According to r²SCAN, wurtzite magnesium selenide [No. 186] has an electronic part of the relative permittivity at the r²SCAN level of 4.24. Experimentally, MgSe (rock-salt, Fm-3m) has an electronic permittivity of 5.95. According to r²SCAN, Y4Te3Se2S2 [No. 12] has an electronic part of the relative permittivity at the r²SCAN level of 7.62. According to r²SCAN, LiSmS2 [No. 166] has an electronic part of the relative permittivity at the r²SCAN level of 5.48. According to r²SCAN, AgCuZnSiTe4 [I-4] has an electronic part of the relative permittivity at the r²SCAN level of 10.79.